Calculated properties

Ga2Rh2Ge in P-3m1, Al_Ga center, 1 out of 12; DFT-PBEsol; substitution energy: -0.48 eV